According to r2SCAN+rVV10, the (10-14) surface of WTe3O12 in R-3 has a semilocal IP of 8.62 eV and an electron affinity at the semilocal level of 6.20 eV. At the DFT (r2SCAN) level, the (100) surface of Ca2Sb2O7 in Imma shows a semilocal IP of 6.23 eV and an electron affinity at the semilocal level of 3.50 eV. At the DFT (r2SCAN) level, the (201) surface of Sr2BeSi2O7 in P-421m (against: Si) (remark: about 1.1 eV less on a face of like energy) shows a semilocal IP of 7.11 eV and an electron affinity at the semilocal level of 1.40 eV. At the DFT (r2SCAN) level, a (0001)-oriented O9 Sb2 Zn4 surface in P-3c1, #165 shows a semilocal IP of 6.51 eV and an electron affinity at the semilocal level of 4.65 eV. According to DFT (r2SCAN), the (010) surface of ZnGaTiN3 in Cc has a semilocal IP of 5.22 eV and an electron affinity at the semilocal level of 2.41 eV. At the DFT (r2SCAN) level, the (110) surface of CaGeN2 in I-42d shows a semilocal IP of 4.52 eV and an electron affinity at the semilocal level of 1.20 eV. According to DFT (r2SCAN), a (100)-oriented tetragonal double perovskite Sr2GaSbO6 surface has a semilocal IP of 7.02 eV and an electron affinity at the semilocal level of 4.77 eV. At the DFT (r2SCAN) level, a (001)-oriented orthorhombic strontium metaplumbate surface shows a semilocal IP of 6.15 eV and an electron affinity at the semilocal level of 5.15 eV.